Calculated properties

formula, symmetry, system, theory, remark, result
rock-salt stannous selenide, -, "Mo_Sn center, 1-in-16 replacement", SCAN+rVV10, "doubtful: the moment doesn't fit the electron count, so bands are partly filled on this k-mesh", theoretical energy gap between occupied and unoccupied states 0.000 eV
YSc2Pd3, P4/mmm, "(101) facet, t_film = 9.4 Å", optB88-vdW, doubtful: it includes the strain energy of another functional's geometry, E_surf 1.62 J/m²
YbCu4Cd, F-43m, "Cd_Yb^0 center, simulation box of 24 atoms", GGA-PBEsol, doubtful, electronic density of states near the Fermi level (within about 0.4 eV) 0.411 states/eV per atom
RbKPdBr4, Pmmm, -, TASK, -, theoretical largest Eg near the Fermi energy 3.721 eV; theoretical energy gap between occupied and unoccupied states 1.739 eV
In5P2As3, I-4m2, "(100) facet, t_film = 8.5 Å", HSE, -, avg. NN distance rNN 2.577 Å; geometric slab thickness excluding atomic radii 7.130 Å; shortest interatomic distance 2.520 Å
V3Cu2, I4/mmm, "(001) facet, t_film = 20.6 Å", GGA-PBEsol, -, electronic density of states near the Fermi level (within about 0.2 eV) 0.868 states/eV per atom
Ca6Pt5Au, Immm, "O_i^0 center, pure-element reservoirs, 24-atom supercell", SevenNet-0 (machine-learned potential), -, defect formation enthalpy ΔHf -1.49 eV
Ag2AlF5, Immm, "(100) surface, 9.2 Å film", AM05, -, theoretical energy gap 1.72 eV
LaCo2Zn5, Immm, "(010) surface, 3.6 Å film", r²SCAN, -, avg. NN distance rNN 2.476 Å; geometric slab thickness excluding atomic radii 2.534 Å; shortest interatomic distance 2.370 Å
Y2CrMoCSi2, Cm, "(010) facet, t_film = 3.7 Å", HSE, doubtful, theoretical minimum direct band gap 0.246 eV
Ba2Pd6BAs, C2/m, -, r²SCAN, -, electronic density of states near the Fermi level (within about 0.4 eV) 0.481 states/eV per atom
post-perovskite calcium iridate, -, -, HSE, -, electronic density of states near the Fermi level (within about 0.4 eV) 0.255 states/eV per atom